First-principles data

According to r2SCAN meta-GGA, a (102)-oriented surface of intermetallic Zr₃Ru in P4/mmm, no. 123 has a surface energy σ of 1.8 J/m². According to r2SCAN meta-GGA, a (130)-oriented surface of hafnium zirconium aluminum nitride (Hf₂ZrAlN) in Cmcm, no. 63 has a surface energy σ of 1.9 J/m². At the r2SCAN meta-GGA level, a (021)-oriented surface of calcium gadolinium palladium arsenide (CaGdPd₂As₂) in Pmn2₁, no. 31 shows a surface energy σ of 1.1 J/m². According to r2SCAN meta-GGA, a (110)-oriented surface of Ga₅As₃Se₃ in Cm, no. 8 (remark: may be polar) has a surface energy σ of 0.7 J/m². At the r2SCAN+rVV10 level, the (102) surface of LuWN2 in Pnma shows a surface energy σ of 2.6 J/m². According to r2SCAN meta-GGA, a (110)-oriented surface of intermetallic PdCd₆ in Cmcm, no. 63 has a surface energy σ of 0.7 J/m². At the r2SCAN meta-GGA level, a (02-21)-oriented surface of intermetallic ThZr₂Co₉ in R-3m, no. 166 shows a surface energy σ of 2.1 J/m². According to r2SCAN meta-GGA, the (103) surface of AcGe2 in I41/amd has a surface energy σ of 0.7 J/m². According to r2SCAN meta-GGA, a (110)-oriented surface of Mg₂GeS₄ in I-4, no. 82 (remark: may be polar) has a surface energy σ of 0.9 J/m². At the r2SCAN meta-GGA level, a (11-1)-oriented surface of intermetallic Ca₂Pd₂In in C2/c, no. 15 shows a surface energy σ of 0.9 J/m². According to r2SCAN meta-GGA, a (110)-oriented surface of CdAsP in Pna2₁, no. 33 has a surface energy σ of 0.5 J/m². At the r2SCAN meta-GGA level, a (001)-oriented surface of lanthanum vanadium nitride (LaVN₃) in P1, no. 1 (remark: may be polar) shows a surface energy σ of 1.2 J/m². According to r2SCAN+rVV10, the (102) surface of AgCuMgSiTe4 in I-4 has a surface energy σ of 0.5 J/m². At the r2SCAN+rVV10 level, a (10-17)-oriented surface of silver arsenide (AgAs₃) in R-3m, no. 166 shows a surface energy σ of 0.5 J/m². In the lab, Y2O3 (monoclinic, C2/m) shows a mean surface energy of 2.78 J/m² (surface enthalpy). According to r2SCAN meta-GGA, a (20-1)-oriented surface of monoclinic Y₂O₃ has a surface energy σ of 0.9 J/m². At the r2SCAN meta-GGA level, the (01-15) surface of Dy2Fe14Al3 in R-3m shows a surface energy σ of 2.0 J/m².